Calculated properties

1. AlCu2TeSe2 [Cmc21, orthorhombic], (110)-oriented surface, film 11.9 angstroms in thickness: DFT-PBEsol vacuum work function 5.2 eV
2. niobium tetratelluride (NbTe4) [P4/mcc, tetragonal], (100)-oriented surface, film 19.5 angstroms in thickness: r²SCAN+SOC vacuum work function 4.8 eV
3. AgHf [P4/nmm, tetragonal], (001)-oriented surface, film 13.1 angstroms in thickness: GAM vacuum work function 3.8 eV
4. Cu3Si2 [R-3m, rhombohedral], (10-11)-oriented surface, film 9.3 angstroms in thickness: vdW-DF-C09 vacuum work function 4.6 eV